Zn8SSe7 (P3m1) was studied in Stillinger-Weber (force field), where its volume per atom equals 22 Å^3/atom. V4ScZr3Ge4 (I4mm, No. 107) was studied in PET-MAD-S 1.6 (machine-learned potential), where its Hill shear modulus equals 39.82 GPa, its Hill-averaged Young's modulus equals 108.3 GPa, its C11 equals 268.8 GPa, its C12 equals 35.96 GPa, its C13 equals 74.68 GPa and its C33 equals 255.7 GPa. Within B1WC, Ga5In3Se5S3 (P3m1, No. 156) (+1.5% isotropic strain within the (0001) plane) is found to have a calculated E_gap of 1.3 eV. Within HSE06, TiMnCu2S2Se2 (Fmm2, No. 42) (remark: not the ground state) is found to have a ρ of 4.404 g/cc, a mean NN distance of 2.339 angstrom, a lattice parameter along the a axis of 7.919 angstrom, a cell parameter along the b axis of 7.909 angstrom, a unit cell dimension c of 10.88 angstrom and an average distance from the Mn site to its 4 nearest neighbors of 2.500 angstrom. NaYSSe (Cmmm, No. 65) was studied in HSE06, where its calculated Eg^dir equals 2.584 eV. Ni2YCa (P4/mmm, No. 123) (with the lattice vectors of CaYPt2) was studied in SG4, where its calculated E_gap equals 0.0 eV. TaAlSrBaO6 (F-43m, No. 216) was studied in r2SCAN, where its formation energy equals -3.4 eV/atom. Within PBEsol, Sc2Zr2O7 (Fd-3m) is found to have a Hill shear modulus of 81.81 GPa, a Hill-averaged Young's modulus of 212.3 GPa, a C11 of 332.7 GPa, a C12 of 96.30 GPa and a C44 of 63.71 GPa. NbRhAl2 (P4/mmm) was studied in PET-OMAD-S (machine-learned potential), where its B0 equals 163 GPa. Within PBEsol, AgKH2 (C2/m, No. 12) is found to have a ρ of 3.295 g/cc, a mean NN distance of 2.113 angstrom, a lattice parameter along the a axis of 11.32 angstrom, a cell parameter along the b axis of 5.214 angstrom, a unit cell dimension c of 5.726 angstrom and an angle between the a and c axes of the conventional cell of 117.3 °. Cu4RhTa (F-43m, No. 216) was studied in PET-OMat-S (machine-learned potential), where its Hill shear modulus equals 75.34 GPa, its Hill-averaged Young's modulus equals 198.9 GPa, its C11 equals 303.6 GPa, its C12 equals 124.2 GPa, its C44 equals 67.02 GPa and its Voigt-Reuss-Hill Poisson ratio ν_VRH equals 0.320. Within PBEsol, Pb2SnSSe2 (Imm2) is found to have a formation energy of -0.5 eV/atom. Mo3TaTi2 (P2/m, No. 10) was studied in SevenNet-0 (machine-learned potential), where its lowest optical-branch frequency at the BZ center (negative for an imaginary mode) equals 65.95 1/cm. AlMoNbTi (P4mm, No. 99) (shear strain of +1.8% between the [001] and [110] directions) was studied in r2SCAN+SOC, where its electronic DOS in a window of about ±0.2 eV centered on the Fermi energy equals 0.473 states/eV per atom, its avg. Fermi velocity vF equals 2.890 10⁵ m/s, its energy relative to the unstrained structure equals 1.320 meV/atom and its shearing stress (τ) equals 1.358 GPa. Within MS2, W2TiTa (Imm2, No. 44) is found to have a calculated E_gap of 0.0 eV. Zn4Si3GeN8 (P1, No. 1) (at p = 3 GPa) was studied in PBEsol, where its lowest optical-branch frequency at the BZ center (negative for an imaginary mode) equals 136.9 1/cm, its ⟨ε∞⟩ equals 5.338 and its mean long-wavelength refractive index equals 2.310.